Crystal  Symmetry  Case  Method  Remark  Result
Ge-I  -  substitutional Pd, overall spin moment 0 μB when the defect charge is 0, 1 μB when it is -1  HISS  the spin is unsure; the carrier changes its orbital on the way; from an extrapolated curve; such barriers missed their lab check, and real ones can be far lower  classical electron trapping barrier from configuration-coordinate potential energy curves, defect charge 0 before capture 0.49 eV
the aqueous conversion of [Sn(C3H2O4)2]²⁻ (seesaw, singlet, ligand bound by 4 carboxyl O) to [Sn(C3H2O4)2(H2O)]²⁻ (seesaw, singlet, ligand bound by 3 carboxyl O)  -  balanced by liquid water; ligand, in any protonation state: malonate  LC-ωPBE-D3(BJ)/SMD//B3LYP-D4 with no outer waters  not checked against measurements  ΔG° at 25 °C 27.1 kJ mol⁻¹
a shorted capacitor of polar (Pca21) Hf0.5Zr0.5O2 (111) between Pt(111) electrodes  -  6 cation planes thick, ordered alloy, fcc Pt strained to fit the film, abrupt single-domain model, polarization counted from cubic fluorite, with Ta in place of all the outermost cations and 1/2 O added for each outermost cation at its top interface  TASK on r²SCAN+rVV10 geometries  not checked against measurements; an electrode reconstructed; such voltages were far off in lab checks, mostly with the wrong sign  V_built-in (top-electrode minus bottom-electrode electron barrier, zero electric displacement) -0.47 V
H interstitial in an amorphous In-Ga mixed oxide (In:Ga = 1:5 by moles of metal)  -  -  HSE06 + transition-state theory with r²SCAN prefactors  a learned potential made the glass; the activation energy is too high, to judge by measurements  standard deviation over samples of the activation energy of the defect's diffusivity at charge +1, 100 to 400 °C 0.13 eV
baddeleyite (ZrO2)  -  N–Sr defect pair (N_O–Sr_Zr), energetically preferred configuration in each charge state  DD-r²SCAN  not checked against measurements  (+2/+3) CTL above the VBM 1.50 eV; pressure coefficient of the (+3/+2) charge transition level with respect to the valence band edge 18 meV/GPa; d[EC − ε(+3/+2)]/dP -16 meV/GPa
CHOH* dissociation to HCO* + H* over Si-terminated HfSi(210) (lattice constants b < c < a)  -  -  RPBE//rev-vdW-DF2  not checked against measurements  ΔrE for separately adsorbed species -0.45 eV
gaseous GeH2(NH2)  -  name: amidodihydridogermanium  G0W0@ωB97X-D3(BJ)//ωB97X-D3(BJ)  not checked against measurements  binding energy of occupied level 7, counted from the highest, with levels of like energy grouped 13.4 eV; binding energy of occupied level 8, counted from the highest, with levels of like energy grouped 16.8 eV; binding energy of occupied level 9, counted from the highest, with levels of like energy grouped 17.7 eV; binding energy of occupied level 10, counted from the highest, with levels of like energy grouped 18.1 eV; binding energy of occupied level 11, counted from the highest, with levels of like energy grouped 26.7 eV
amorphous In-Ga oxide (In:Ga = 3:1)  -  O atom (bonded to 3 In and 1 Ga; 2.66 Å from the defect) at an O vacancy holding two H (charge 0; as two H on metals; the missing O was bonded to 4 In; nearest metals In at 2.2 Å, In at 2.2 Å, In at 2.2 Å, In at 2.4 Å and In at 3.7 Å)  DFT (r2SCAN)  such values missed their lab check; a learned potential made the glass  C_Q(¹⁷O) 2.64 MHz; asymmetry ηQ of the quadrupole coupling tensor 0.41
the reaction SiH4* → SiH3* + H* on Si-terminated PtSi(011) (axes b < a < c) precovered with 5.7 F per nm²  -  1.58 nm² cell  harmonic transition-state theory on r²SCAN+rVV10//rev-vdW-DF2  the same calculation in rev-vdW-DF2 missed its lab check on clean surfaces' barriers; the surface itself rearranges; the layer rearranges into a lower form than its reference; it may split as it lands; the layer has a lower arrangement that the search missed; counts from the reactant's rearranged layer  log10 of the rate constant of the forward reaction in s⁻¹ at 200 °C 6.1; log10 of the rate constant of the forward reaction in s⁻¹ at 300 °C 7.0; log10 of the rate constant of the forward reaction in s⁻¹ at 400 °C 7.6
B_Si–H complex near the Si(001)/Si3N4 interface  -  9.3 Å from interface 1 on the Si side  hybrid DFT (HSE06)  one site in one model; not checked against measurements  passivation reaction energy referenced to molecular H2 (EF at Si mid-gap, negative = exothermic) 0.39 eV
interstitial H near the interface of HfO2 on Si(001)  -  0.8 Å into the amorphous HfO2 from interface 2, the lower (001) face of Si against HfO2, bonded to 1 O at charge +1, bonded to 2 Hf at charge -1, Fermi level at the VBM of Si, against H2 molecules  DFT (r2SCAN)  one site in one model; its depth differs with its charge; not checked against measurements  E_f (q = -1) 0.83 eV
β-Ga2O3  No. 12  Fe–H defect pair (Fe_Ga–H_i), on Ga bonded to 6 O at 2.00 Å on average, magnetization 5 μB per cell at charge +1 and 4 μB per cell at charge 0, not the lowest-energy form at charge +1  DFT (r2SCAN)  such energies were too low in their lab check  vertical defect-to-conduction-band transition energy, initial charge 0 1.40 eV
decomposition of surface-bound BHF2 to surface-bound BHF and fluorine adatom on Pt(111)  -  -  harmonic transition-state theory on r²SCAN+rVV10//rev-vdW-DF2  the same calculation in rev-vdW-DF2 missed its lab check on barriers; only an estimate, as no saddle converged; further bonds break past the saddle  log10 of the rate constant of the forward reaction in s⁻¹ at 200 °C 1.0; log10 of the rate constant of the forward reaction in s⁻¹ at 300 °C 3.0; log10 of the rate constant of the forward reaction in s⁻¹ at 400 °C 4.4; log10 γ at 300 °C, γ = reaction probability per gas-surface collision -10.3
surface dissociation step CH3NCH2* + * → CH3NCH* + H* on Co/Si-terminated CoSi2(110)  -  -  rev-vdW-DF2  not checked against measurements  ΔrE for separately adsorbed species 0.14 eV
TiAlN2  No. 141  Cr_i migration, ordered alloy  DFT (r2SCAN)  -  Bader charge on Cr at the saddle point 0.49 e; magnetic moment of Cr at the transition state 1.18 μ_B; saddle-point relaxation volume 19.1 Å3; closest Cr-N contact in the saddle-point configuration 1.85 angstrom; closest Cr-Al contact in the saddle-point configuration 2.02 angstrom; closest Cr-Ti contact in the saddle-point configuration 2.11 angstrom
HfN  Fm-3m  V migration by the vacancy mechanism, on Hf's site, paired with a vacancy of Hf  PBEsol on r²SCAN geometries  -  magnetic moment of V at the transition state 0 μ_B
Nb_n cluster (n = 3) on a clean wurtzite ZnO(10-10) slab  -  most stable isomer lying flat on the surface  r²SCAN+rVV10  the flat form isn't level  minimum intra-cluster Nb-Nb bond length 2.37 angstrom; minimum distance to surface O atoms 1.94 angstrom; Σq_Bader over the cluster atoms 2.20 e; Hirshfeld-partitioned net spin moment on the supported cluster 2.3 μ_B; cluster–support adhesion energy, E_adh (gas-phase cluster fixed in the adsorbed geometry as reference, positive for binding) 9.42 eV
an O vacancy in amorphous InGaZnO4  -  64 sampled sites that can trap electrons, Fermi level at the conduction band minimum  DFT (r2SCAN)  a learned potential made the glass; not checked against measurements  fraction of sites where charge state 0 has the lowest formation energy 14 %
a-InGaO (In:Ga = 2:1)  -  O atom (bonded to 2 In and 1 Ga; 2.86 Å from the defect) at interstitial H (charge +1; as a hydroxyl; nearest metals Ga at 2.4 Å, In at 2.6 Å, Ga at 2.8 Å, Ga at 2.9 Å and In at 3.0 Å)  HSE06 on r²SCAN geometries  such values missed their lab check; a learned potential made the glass  C_Q(¹⁷O) 5.13 MHz
C atom in an interstitial position near the boundary between nitrided SiO2 and 4H-SiC polar faces  -  1.8 Å into the amorphous SiO2 from interface 1, the Si face, (0001), of 4H-SiC against nitrided SiO2, bonded to 1 C + 1 H at charge +2, bonded to 1 C + 2 Si at charge -2  TASK  one site in one model; a metastable level in HSE06; the defect moves or rebonds away from this site; the same calculation in HSE06 missed its lab check  thermodynamic charge-state transition energy (+1/0) measured from the valence band top of 4H-SiC 0.14 eV
Si(001)-2×1 with all other surface sites capped by H  -  band of the antisymmetric Si-H stretch of SiH3 bonded to Ge (2 modes per cell) at the reacting site after the step SiH3CH3(g) → SiH3* + CH3* (at the two atoms of one dimer (bare Si and bare Ge)), 2.4 nm² per periodic cell  DFT (PBEsol)  not checked against measurements; the product may have lower forms; rough, from few k-points  IR intensity per cell summed over both in-plane directions 180 km/mol
zinc-blende GaP  -  Si–vacancy defect pair (Si_Ga–v_Ga), charge -2, Cs symmetry, local vibrational mode: the highest of 4, mainly a stretch of P-Si  DFT (r2SCAN)  -  ω_harm 475 cm^-1; harmonic frequency calculated in the 64-atom host supercell with one k-point 483 cm^-1; harmonic frequency with the defect's ²⁸Si replaced by ³⁰Si 466 cm^-1
single-electron reduction of the dication [Ru(HO2)2(H2O)4]²⁺ to the monocation [Ru(HO2)2(H2O)4]⁺ in aqueous solution  -  ligand, in any protonation state: peroxide  r²SCAN-D4/SMD//B3LYP-D4 with 12 explicit outer waters  the method's mean absolute error on like measurements is 0.30 V; a ligand is largely a radical, so the oxidation state is only formal  standard reduction potential vs. SHE 0.62 V
aqueous-phase hydrolysis of the Si-O linkage by water in the SiF3-OSiH3 cluster representing SiO2  -  associative pathway in pure water, 4 extra explicit H2O  r²SCAN-D4/SMD//B3LYP-D4  this method missed its lab check  Gibbs free energy of activation ΔG‡ at 25 °C for the greatest climb from the reactants or any previously reached minimum 30.5 kJ mol⁻¹; decadic logarithm of the Eyring–Polanyi rate per bond in s⁻¹ at 25 °C in neat water 7.5